We ran DFT-r2SCAN on tetragonal Hf8Zr2NiSb5 [I422, tetragonal] and found that its density is 11.35 g/cm³, its energy above competing phases is 37 meV/atom, its cohesive energy is 5.59 eV/atom and its states at Fermi level is 0.60 per eV per atom.
We ran DFT-r2SCAN on trigonal Ni3Cu2Al [P-3m1, trigonal] and found that its density is 8.20 g/cm³, its energy above competing phases is 48 meV/atom, its cohesive energy is 4.46 eV/atom and its states at Fermi level is 0.59 per eV per atom.
When orthorhombic Sr2Au3Sn [Pmm2, orthorhombic] is calculated with r2SCAN+rVV10, the density is 9.54 g/cm³, the energy above competing phases is 42 meV/atom, the cohesive energy is 3.88 eV/atom and the states at Fermi level is 0.34 per eV per atom.
When monoclinic ScTeSe4 [C2/m, monoclinic] is calculated with optB86b-vdW, the density is 5.24 g/cm³, the energy above competing phases is 103 meV/atom and the states at Fermi level is 0.49 per eV per atom.
When L21 Co2MnGa is calculated with DFT-r2SCAN, the density is 8.81 g/cm³, the energy above competing phases is 2 meV/atom, the cohesive energy is 4.09 eV/atom and the states at Fermi level is 0.59 per eV per atom.
When hexagonal Ba3MgSb2O9 [P63/mmc, hexagonal] is calculated with DFT-r2SCAN, the density is 6.36 g/cm³, the energy above competing phases is -64 meV/atom and the cohesive energy is 5.07 eV/atom.
When NaHf5Te10 [P-1] is calculated with r2SCAN+rVV10, the density is 7.22 g/cm³, the energy above competing phases is 2 meV/atom, the cohesive energy is 4.72 eV/atom and the states at Fermi level is 0.34 per eV per atom.
When triclinic Ba7CdAl16O32 [P1, triclinic] (spin-restricted) is calculated with r2SCAN0, the density is 4.11 g/cm³.